Simulation summary

the gas-phase abstraction SiHCl3 + GeH3 → SiHCl2 + GeH3Cl / r2SCAN-D4//ωB97X-D3(BJ) (remark: the same calculation in ωB97M-V missed its lab check on activation energies) / ΔH‡ (298 K, doublet path, vs. separated reactants) 67.8 kJ/mol
amorphous In-Zn oxide (In:Zn = 1:2), Zn atom (bonded to 5 O; to 4 O without the defect; 3.16 Å from the defect) at interstitial H (charge -1; as a hydroxyl; nearest metals Zn at 2.5 Å, In at 2.8 Å, Zn at 2.9 Å, Zn at 3.1 Å and In at 3.1 Å) / r²SCAN (remark: not checked against measurements; a learned potential made the glass; it may ionize in a larger cell; metals trap two of the electrons, and in HSE06 such forms are almost never as stable as charge +1; without the cell's charged background, about 0.2 eV higher per unit of positive charge; with the core hole its sign may differ) / initial-state ΔBE(Zn 1s) vs. the Zn mean in the defect-free film -0.20 eV / initial-state Zn 1s core-level binding energy shift relative to the same atom in the defect-free structure 0.09 eV
N2TaTi [I4_1/amd, #141], vacancy-mediated palladium diffusion, ordered compound, not a random alloy, X_N–V_N pair (X = migrating atom) / optB86b-vdW on r2SCAN geometries (remark: the same calculation in r2SCAN missed its lab check; diffusion in real samples may be far faster) / equilibrium-vacancy diffusion activation energy with the chemical potential set by N2 4.88 eV
zinc-blende AsGa, Si_Ga–V_Ga complex, charge -1, spin 1/2, about C1 symmetry, nucleus: Si with 4 As at 2.35 to 2.41 Å, part of the defect, 4.67 Å from the atom with the most spin / DD-PBE0 on HSE06 geometries (remark: the isotropic part lacks core polarization) / isotropic HFCC of ²⁹Si 2.35 MHz / ²⁹Si anisotropic hyperfine parameter b (with A∥ = a + 2b) 0.12 MHz
wurtzite GaN [P6_3mc, #186], Be_Ga–V_N complex, charge 0, C3v symmetry, local vibrational mode: the highest of 3, 2-fold degenerate / RPBE at r2SCAN's lattice (remark: may lie within the host's longitudinal optical band) / mode frequency (harmonic) 809 cm^-1
Sc-site Co at the [001] symmetric tilt Σ5 (310) boundary in the L1₂ intermetallic Al3Sc, solute at the Sc site with the most free volume, 1 atom per 1.06 nm² / r²SCAN (remark: not checked against measurements; the solute relaxes over 1 Å off that site) / segregation energy from substitutional solution in the Al3Sc bulk (negative when the solute is bound) -0.13 eV
gaseous InH3(NHMe2), name: (dimethylamine)trihydridoindium / binary-encounter-Bethe (BEB) theory on Hartree-Fock orbitals with an ωB97M-V threshold (remark: this method missed its lab check) / peak total electron-impact ionisation cross-section 13.2 Å²
hexagonal La2O3 [P-3m1], Ge on La's site next to Si on La's site, charge -1, spin 1/2, about C1 symmetry, nucleus: Si with 4 O at 1.62 to 1.68 Å and 1 La at 3.22 Å, part of the defect, 4.25 Å from the atom with the most spin / HSE06 (remark: this charge is never the stable one) / atomic spin population (Voronoi partitioning) 0.002 electrons / N_s↑ − N_s↓ in the atom's PAW sphere 0.001 electrons / spin-up minus spin-down p occupation in the atom's PAW sphere 0.001 electrons
tetragonal rutile O2Sn, In_Sn–Nb_Sn complex, charge +1, spin 1/2, about Cs symmetry, nucleus: Nb with 6 O at 1.90 to 2.05 Å, part of the defect, 5.02 Å from the atom with the most spin / HSE06 (remark: transition-metal guests' couplings missed their lab check) / smallest-magnitude ⁹³Nb A-tensor eigenvalue 0.15 MHz / intermediate-magnitude principal value of the ⁹³Nb hyperfine tensor -0.24 MHz / ⁹³Nb principal hyperfine coupling constant of largest magnitude -0.28 MHz / core-polarization contribution to the ⁹³Nb isotropic hyperfine coupling constant 0.01 MHz
amorphous In-Ga-Zn-O (In:Ga:Zn = 4:1:1), O atom (bonded to 1 In, 1 Ga and 1 Zn; 2.80 Å from the defect) at an O vacancy holding two H (charge 0; as two H on metals; the missing O was bonded to 3 In; nearest metals In at 2.1 Å, In at 2.2 Å, In at 2.2 Å, In at 3.0 Å and In at 3.4 Å) / r²SCAN (remark: not checked against measurements; a learned potential made the glass; with the core hole its sign may differ) / initial-state ΔBE(O 1s) vs. the O mean in the defect-free film 0.21 eV / initial-state O 1s core-level binding energy shift relative to the same atom in the defect-free structure 0.08 eV
interstitial H near the interface of HfO2 on GaAs(110), 1.7 Å into the amorphous HfO2 from interface 2, the lower (110) face of GaAs against HfO2, bonded to 1 O at charge +1, bonded to 1 Ga + 1 Hf at charge -1 / TASK (remark: one site in one model; one charge is only metastable; the H stays a proton, with its electrons on the stack's own atoms; its depth differs with its charge; the same calculation in HSE06 missed its lab check) / trap energy E_T − E_V for the 0/-1 transition, with respect to the GaAs valence band -0.29 eV
hydroxylated monoclinic HfO2(001), with 7.6 bridging OH per nm², band of the antisymmetric Hf-O stretch of OH bonded to two Hf (3 modes per cell) at the reacting site after the step O-H* + HfCl4 → O-HfCl3* + HCl, 1.1 nm² cell / rev-vdW-DF2 (remark: the product may have lower forms) / ⟨d⟩ of the stretching bonds 2.127 angstrom
OH-terminated amorphous InGaZnO4 (6.9 OH nm⁻²), Hf atom (in C6H17HfN2O; bonded to O and 2 N, and to 3 O of the surface) of the adsorbed product of the step O-Hf(NEtMe)3* + H2O → O-Hf(NEtMe)2(OH)* + HNEtMe (earlier: Hf(NEtMe)4 binds at O-H and loses NEtMe as HNEtMe), surface coverage 0.86 nm⁻² / r2SCAN ΔSCF on r2SCAN+rVV10 geometries (remark: its lab check passed, but had no case like this; one small patch, and a learned potential made the glass; the surface is metastable, as it has a lower form; its calibration, in a metal, may not carry over; the product may have lower forms; less sure for a transition metal in a compound) / Hf 4f7/2 core ionization energy (relative to the vacuum level of the surface with no adsorbate, calibrated using one experimental peak) 20.42 eV
a-Ga2O3, O atom (bonded to 3 Ga; 3.20 Å from the defect) at an O vacancy holding two H (charge +2; as one H on metal and a hydroxyl; the missing O was bonded to 3 Ga; nearest metals Ga at 1.8 Å, Ga at 1.9 Å, Ga at 2.3 Å, Ga at 3.0 Å and Ga at 3.7 Å) / LAK on r2SCAN geometries (remark: such values missed their lab check; a learned potential made the glass) / ¹⁷O quadrupolar coupling constant C_Q 4.35 MHz
reaction Al(CH3)3* → Al(CH3)2* + CH3* on Al-terminated Al3Ti(110) precovered with 3.6 CH3CH(CH3)O per nm², lateral cell area: 1.4 nm² / harmonic transition-state theory on r2SCAN+rVV10//rev-vdW-DF2 (remark: the same calculation in rev-vdW-DF2 missed its lab check on clean surfaces' barriers; an adsorbed state may be short-lived; the saddle has no imaginary mode on a rigid slab; the layer rearranges into a higher form than its reference, and a lower one may exist) / log10 of the forward rate coefficient in s⁻¹ at 200 °C 3.9 / log10 of the forward rate coefficient in s⁻¹ at 300 °C 4.9 / log10 of the forward rate coefficient in s⁻¹ at 400 °C 5.6
wurtzite Al0.67Sc0.33N(0001) thin-film capacitor with its top and bottom Mo(110) electrodes shorted together, 8 cation planes thick, ordered alloy with zigzag chains of the rarer cation, bcc Mo strained to fit the film, abrupt single-domain model, with 1/3 N added for each outermost cation at its top interface / TASK on r2SCAN+rVV10 geometries (remark: not checked against measurements; an electrode reconstructed; such voltages were far off in lab checks, mostly with the wrong sign) / V_bi at D = 0 (top electron barrier minus bottom) 0.16 V
hydrogen interstitial close to the amorphous Y2O3/amorphous SiO2 interface, host a-Y2O3, depth from interface 1: 5.0 Å, bonded neighbors: 1 O at q = +2, 3 Y at q = -1 / HISS (remark: one site in one model; shallow levels aren't counted; includes a wider rearrangement of the stack; probably a metastable form; its depth differs with its charge) / stable charge state at the VBM of amorphous Y2O3 2 e / stable defect charge for the Fermi level at the bottom of the conduction band of amorphous Y2O3 -1 e
Si [Fd-3m, #227], Ni_i at the 90° Shockley partial, Burgers vector 1/6⟨112⟩, line along ⟨110⟩, glide plane (111), core structure: glide set, with the single-period reconstruction, one defect per 15.4 Å of line / HSE06 on r2SCAN geometries (remark: the same calculation in r2SCAN missed its lab check; the clean core has a lower form, which was corrected for) / E_b to the dislocation (E_b > 0 attractive), E_F − E_VBM = 0.1 eV 0.61 eV / E_b to the dislocation (E_b > 0 attractive), E_F − E_VBM = 0.98 eV 0.61 eV
AlRu [Pm-3m, #221], random distribution of aluminum vacancies, 12% Al-site defects, equivalent to 6.1 in every 100 lattice sites, spins initialized ferromagnetically / r2SCAN on PBEsol geometries (remark: this functional tends to overestimate metals' moments; relaxed without spin) / mean absolute value of the on-site magnetic moments m_i 0.07 Bohr magnetons / highest absolute value of the atom-resolved magnetic moments m_i 0.90 Bohr magnetons
RuSi [Pm-3m, #221], stretched along [100] with all other stress components relaxed to a constant 8 GPa hydrostatic pressure, stress and strain in excess of their hydrostatic values / r²SCAN / minimum phonon frequency over q-points commensurate with a small supercell at a tensile strain of 7.5% (excluding acoustic modes at Γ, imaginary given as negative) 2.09 THz / minimum phonon frequency over q-points commensurate with a small supercell at a tensile strain of 8.8% (excluding acoustic modes at Γ, imaginary given as negative) 0.76 THz
2H-MoTe2, Na_Mo / HSE06 / zero-phonon line (ZPL) for hole capture at q = -2 0.65 eV / Franck–Condon relaxation energy on hole trapping by the -2 charge state 0.06 eV / photoluminescence peak energy for radiative recombination of a valence-band hole with the defect in charge state -2 0.59 eV / FWHM at 300 K of the luminescence from hole capture by a centre of charge -2 0.14 eV
bare Mo(110), band of the rock of CH3 bonded to Ga and Mo (the higher in wavenumber of 2 such; one mode per cell) at the reacting site after the step GaMe3 → GaMe2* + Me*, 1.1 nm² cell / rev-vdW-DF2 (remark: such values missed their lab check in r2SCAN+rVV10; the product may have lower forms) / harmonic normal-mode frequency 653 cm^-1
bilayer of H-MoSeTe (Te-Mo-Se from the bottom) on H-MoSeTe (Se-Mo-Te from the bottom) sliding from AbA BcB to AbA CaC stacking, bottom-up stacking notation, uppercase anions / LDA (remark: not checked against measurements) / 2D elastic stiffness constant C11 of the monolayer 110.0 N/m / 2D elastic stiffness constant C12 of the monolayer 22.2 N/m
CSi [F-43m, #216], W_Si substitutional defect in the Si core of a pure-edge Lomer dislocation, Burgers vector 1/2⟨110⟩, line along ⟨110⟩, glide plane (001), core structure: 5/7 ring, one defect per 12.3 Å of line / HSE06 on r2SCAN geometries (remark: not checked against measurements; the crystal between the cell's cores is strongly sheared) / ground-state charge of the core-segregated defect with E_F at the middle of the band gap 2 e / most stable charge state in the bulk with the Fermi level at mid-gap 1 e / +2/+1 charge-state transition energy at the dislocation core, referenced to the bulk valence band edge 1.13 eV / +1/0 charge-state transition energy at the dislocation core, referenced to the bulk valence band edge 1.59 eV / ε(+2/+1) − E_VBM in the bulk 1.10 eV / ε(+1/0) − E_VBM in the bulk 1.76 eV
α-cristobalite SiO2(101) slab bearing 4.9 single silanols (≡Si-OH) per square nanometer of surface, band of the O-H stretch of hydrogen-bonded OH bonded to Si (one mode per cell) at the reacting site after the step O-HfCl3* + H2O2 → O-HfCl2(OOH)* + HCl (earlier: HfCl4 binds at O-H and loses Cl as HCl), A_cell = 1.6 nm² / GGA-PBEsol (remark: such values missed their lab check in r2SCAN+rVV10; the product may have lower forms) / harmonic normal-mode frequency 3228 cm^-1
bare Rh(111) substrate, ordered monolayer of the sulfonic acid C8H18O3S (R-SO3H → RSO3* + ½ H2, R = octyl), 2-molecule cell, 4.6 molecules/nm² / rev-vdW-DF2 (remark: this kind of calculation missed its lab check; such changes were mostly too negative) / change in work function after coating (Δφ) -1.50 eV
cyclo[CH(CH2CH3)CH2CH2CH2CH2]* → cyclo[C(CH2CH3)CH2CH2CH2CH2]* + H* on Co/Si-terminated CoSi2(110) / rev-vdW-DF2 (remark: this method missed its lab check) / E_TS − E_IS, with the adsorbed reactant as initial state 1.24 eV / transition-state energy relative to the gas-phase reactant 0.56 eV
amorphous In-Zn-O with In:Zn = 5:1, Zn atom (bonded to 3 O; to 4 O without the defect; 1.61 Å from the defect) at an O vacancy with one H 2.3 Å away (charge -1; as H on metal; the missing O was bonded to 1 In and 2 Zn; the metals nearest to the vacant site are Zn at 1.5 Å, Zn at 1.6 Å, In at 1.8 Å, In at 3.0 Å and In at 3.7 Å) / LAK on r2SCAN geometries (remark: such values missed their lab check; a learned potential made the glass; it may ionize in a larger cell; metals trap two of the electrons, and in HSE06 such forms are almost never as stable as charge +1) / QCC C_Q for Zn-67 -14.0 MHz
H-covered AlN(0001) surface, reaction H2O(g) + H* → OH* + H2(g) (exchange with a surface group; the molecule's H atom bonds to the surface group's H atom, and the rest of the molecule stays on the surface) at a surface Al atom, 0.75 ML H coverage, 1.00 nm² surface cell / RPBE//r2SCAN+rVV10 (remark: not checked against measurements; a higher saddle may lie on the way; the saddle covers only a later part of the step; the saddle covers only part of the step; the saddle may be that of another motion) / E_b,rev referenced to the adsorbed products 0.05 eV
otherwise hydrogen-covered, 2×1-reconstructed (001) surface of silicon, reaction Ga(CH3)2* + H* → GaCH3* + CH4(g) (elimination from an adsorbed fragment; the group's CH3 leaves with the other site's H) at neighbouring atoms of two dimers in one row (Ge-Ga(CH3)2 and Ge-H), lateral cell size 2.36 nm² / rev-vdW-DF2//r2SCAN+rVV10 (remark: not checked against measurements) / barrier height ΔE‡ 1.51 eV / reverse activation barrier E_a,r with respect to the adsorbed products 1.60 eV
gas-phase ligand exchange between SiCl(CH3)3 and GeH4 to form SiHCl(CH3)2 and GeH3CH3 / PW6B95-D3(BJ)//ωB97X-D3(BJ) (remark: not checked against measurements) / Δ‡H at 298 K (singlet PES, referenced to separated reactants) 301.7 kJ/mol
the aqueous cleavage of the Si-Si bond of SiH2(OH)-SiH3 (a cluster model of silicon) by water (helped by NH3), 3 further explicit waters, etchant at 1 mol/L, associative path / DLPNO-CCSD(T)/CBS//B3LYP-D4 plus ωB97M-V/SMD solvation (remark: this method missed its lab check) / reactant-complex free energy at 25 °C, referenced to the free reactants 24.5 kJ/mol / ΔG_TS1 referenced to the separate reactants (Si–O bond making and H transfer, T = 25 °C) 61.1 kJ/mol / relative Gibbs energy of intermediate 1 (adduct, 25 °C, separated reactants = 0) 52.7 kJ/mol / relative Gibbs energy of TS2 (Si-Si cleavage, 25 °C, separated reactants = 0) 63.8 kJ/mol / Gibbs free energy of the second intermediate (bond cleaved, new group on the central atom) relative to the separated reactants at 25 °C 39.2 kJ/mol / Gibbs free energy of TS3 (H transfer) relative to the separated reactants at 25 °C 45.3 kJ/mol